Simulation summary

With HSE06 on r2SCAN+rVV10 geometries, we obtain for a Pbcn ZrO₂ (101) slab in vacuum (5 cation layers) (indices based on a 5.0 × 5.6 × 5.2 Å unit cell, bare surfaces) (remark: this method missed its lab check; the Pbcn crystal isn't quite a minimum; it may have no barrier to the lower form; only metastable; the k-mesh can miss a band edge) a bulk-based ionization potential (IP) of the surface with higher E_vac of 7.26 eV and a bulk-referenced ionization potential on the side with the lower vacuum level of 6.85 eV.
With one-shot HSE06 on r2SCAN+rVV10 orbitals and geometries, we obtain for a free-standing SnO₂(110) thin film (rutile, P42/mnm, 2 cation layers) (before adsorption) (remark: not checked against measurements; the k-mesh can miss a band edge) a two-surface average ionization energy (IE) of 8.97 eV, an EA (average of both surfaces) of 6.22 eV and a calculated band-gap energy (counting any surface states) of 2.74 eV.
With one-shot HSE06 on r2SCAN+rVV10 orbitals and geometries, we obtain for a free-standing (111) film of 6 cation layers cut from polar orthorhombic (Pca21) HfO2 (polar axis c, 1×2 cell, with 2 × (OH⁻ added on the positive face and H⁺ added on the negative face), doped with 2 La for Hf and 1 O vacancy per 90 Å² cell, dopants in the outermost cation layer at the polarization's positive face) (remark: not checked against measurements; sensitive to the arrangement of H; the k-mesh can miss a band edge) a surface ionization energy at the positive end of the polarization of 7.16 eV, an IP (P⁻ surface) of 7.05 eV, an electron affinity χ of the positively poled surface of 1.17 eV, an electron affinity of the negative polar surface of 1.06 eV and a calculated band-gap energy (counting any surface states) of 5.99 eV.